With r2SCAN, we obtain for lutetium scandate (LuScO3) [P63cm, No. 185] a formation energy per atom of -3.81 eV atom⁻¹.
Calculations on Zn5Se4S [R3m, No. 160] with r2SCAN+rVV10 yield a formation energy per atom of -0.85 eV atom⁻¹.
Calculations on WIrSe5 [P21, No. 4] with r2SCAN+rVV10 yield a formation energy per atom of -0.40 eV atom⁻¹.
With r2SCAN, we obtain for Ga2Pt [P-62m, No. 189] a formation energy per atom of -0.46 eV atom⁻¹.
With r2SCAN, we obtain for CuBa2Se3 [Amm2, No. 38] a formation energy per atom of -1.56 eV atom⁻¹.
With r2SCAN, we obtain for Ga6Mn2P [Cmm2, No. 35] a formation energy per atom of -0.16 eV atom⁻¹.
Calculations on CuSc2O6Te [P21/c, No. 14] with r2SCAN+rVV10 yield a formation energy per atom of -2.41 eV atom⁻¹.
With r2SCAN+rVV10, we obtain for NiAlSb [Pmmn] a formation energy per atom of -0.11 eV atom⁻¹.